Computed values

formula	functional	remark	result
BL LaBr<sub>2</sub>	r2SCAN+rVV10	-	separation work 0.193 J m-2; shear stiffness 10.6 GPa/nm; vdW gap between facing atomic planes 3.09 Å
rock-salt magnesium oxide (100) covered by fcc lead(111)	r2SCAN+rVV10	this method failed a lab check: work of separation	interface separation energy 0.464 J m-2
hexagonal magnesium telluride (11-20) covered by orthorhombic IrGe(001)	r2SCAN+rVV10	this method failed a lab check: work of separation	interface separation energy 1.01 J m-2
Fm-3m Pt(111) on P63mc ZnS(0001)A [4H polytype]	r2SCAN+rVV10	this method failed a lab check: work of separation	interface separation energy 2.24 J m-2